DFT results

| Formula | Space group | Method | Result |
|---|---|---|---|
| Pd6AuAl2 | C2/m | DFT-r2SCAN | ρλ along the worst axis 17.6 ×10⁻¹⁶ Ω m² |
| Rh3In | I4/mmm | DFT-r2SCAN | ρλ along the worst axis 22.5 ×10⁻¹⁶ Ω m² |
| MnCo5Ge3 | P63/mcm | DFT-r2SCAN | ρλ along the worst axis 45.0 ×10⁻¹⁶ Ω m²; transport spin polarisation 50 % |
| SrLaPdGe2 | C2/m | DFT-r2SCAN | ρλ along the worst axis 45.2 ×10⁻¹⁶ Ω m² |